{"compound": "TaVCN", "space_group": "P31m", "system": "+1.5% uniaxial strain along [11-20], other dimensions held", "method": "DFT-r2SCAN", "D(E) averaged from about 0.4 eV below to about 0.4 eV above EF [states/eV per atom]": 0.612, "total energy per atom referenced to zero strain [meV per atom]": 3.871, "uniaxial normal stress (compression negative) [GPa]": 8.202}
{"compound": "Fe4Co3Ni", "space_group": "P4/mmm", "method": "MACE-MPA-0 (machine-learned potential)", "remark": "without LO-TO splitting", "top zone-centre optical mode [cm^-1]": 263}